First-principles data

adsorbate-free Mo (110) facet, surface Mo atom (bonded to 10 Mo, and to O of the adsorbate; 0.1 Å above the adsorbate-free surface's top heavy atom; one of 2 alike) beside intact adsorbed acetylacetone (enol), adsorbed at an areal density of 0.89/nm²
functional: RPBE ΔSCF on r2SCAN+rVV10 geometries
remark: its lab check passed, but had no case like this
molybdenum 3d5/2 electron binding energy below the Fermi level after calibration against a single experimental peak: 227.88 eV
EB(Mo 3d5/2) − EB(substrate Mo 3d5/2): -0.02 eV